Calculated properties

compound, system, theory, force pulling the SiF3 back (at 14.8 fs) [eV/Å], force pulling the SiF3 back (at 28.3 fs) [eV/Å], force pulling the SiF3 back (at 43.3 fs) [eV/Å], force pulling the SiF3 back (at 61.3 fs) [eV/Å], force pulling the SiF3 back (at 82.3 fs) [eV/Å], force pulling the SiF3 back (at 109.3 fs) [eV/Å]
Si(111) with an on-top H monolayer (one per top Si) plus an additional 5.2 HF per nm², "recoil ejection of SiF3 from the surface, single 6.271 eV recoil event, entire SiF3 fragment knocked perpendicularly away from the surface, initially held by 1 Si–Si bond with its Si atom 1.13 Å lower than the highest atom, lateral cell area 1.15 nm², 0 K", r²SCAN molecular dynamics, 1.35, 1.84, 2.05, 2.16, 2.20, 1.62